{"compound": "TiTaSi4", "space_group": "Amm2, orthorhombic", "method": "r2SCAN meta-GGA", "calculated density [g/cm³]": 6.53, "decomposition energy ΔEd (compound minus competing phases) [meV per atom]": 104, "atomization energy per atom [eV atom⁻¹]": 5.62, "electronic density of states at the Fermi level N(EF) [per eV per atom]": 0.42}
{"compound": "perovskite SrBiO3", "method": "r2SCAN meta-GGA", "rigidity modulus [GPa]": 56, "Young's modulus E [GPa]": 145}
{"compound": "infinite-layer SrFeO2", "system": "(102) surface plane", "method": "r2SCAN meta-GGA", "surface energy σ [J m⁻²]": 1.1}
{"compound": "NbMo2O6", "space_group": "P42/mnm, tetragonal", "method": "r2SCAN meta-GGA", "maximum local moment m_max [μB]": 0.97, "saturation magnetization [T]": 0.00, "energy change from FM to the most stable non-FM ordering [meV per magnetic atom]": -43}
{"compound": "MgGa2Te4", "space_group": "I-4, tetragonal", "method": "r2SCAN+rVV10", "mean atomic volume [Å³/atom]": 32}
{"compound": "CaLaMnNbO6", "space_group": "P21, monoclinic", "method": "r2SCAN+U", "rigidity modulus [GPa]": 65, "Young's modulus E [GPa]": 170}
{"compound": "Ca2GeV2O8", "space_group": "C2/m, monoclinic", "method": "r2SCAN+U", "compression modulus [GPa]": 136}
{"compound": "Cu2Mg(PO4)2", "space_group": "P-1, triclinic", "method": "r2SCAN+U", "maximum local moment m_max [μB]": 0.74, "saturation magnetization [T]": 0.00, "energy change from FM to the most stable non-FM ordering [meV per magnetic atom]": -10}
{"compound": "La2ZrO5", "space_group": "Pnma, orthorhombic", "method": "r2SCAN meta-GGA", "calculated density [g/cm³]": 6.93, "decomposition energy ΔEd (compound minus competing phases) [meV per atom]": 57, "atomization energy per atom [eV atom⁻¹]": 7.18}
{"compound": "Ti2PbSi3", "space_group": "Pmmn, orthorhombic", "method": "r2SCAN meta-GGA", "compression modulus [GPa]": 98}
{"compound": "Cu2ZnSiSe2S2", "space_group": "P1, triclinic", "system": "temperature: 300", "method": "r2SCAN meta-GGA", "lattice thermal conductivity along the most conductive direction at room temperature (BTE, r2SCAN) [W m-1 K-1]": 5.26, "r2SCAN-BTE orientationally averaged lattice thermal conductivity at room temperature in the isotopically pure limit [W m-1 K-1]": 5.07, "proportion of heat-carrying phonon scattering due to four-phonon interactions in an r2SCAN BTE calculation at room temperature [%]": 10.6, "thermal-conductivity-weighted median phonon mean free path at room temperature from r2SCAN BTE calculations [nm]": 140.0, "r2SCAN phonon thermal conductivity in the a direction at room temperature from Boltzmann transport theory [W m-1 K-1]": 5.15, "lattice contribution to the thermal conductivity along b at room temperature (Boltzmann transport, r2SCAN meta-GGA) [W m-1 K-1]": 4.79}
{"compound": "Cs3(CO3)F", "space_group": "R-3c, rhombohedral", "method": "r2SCAN meta-GGA", "heat of formation [eV atom⁻¹]": -2.1}